First-principles data

r2SCAN+rVV10 run on trigonal Te, Ru interstitial defect (remark: this charge state isn't settled) finished: distance from the Ru atom to its nearest neighbour, Te (charge 0) = 2.53 Å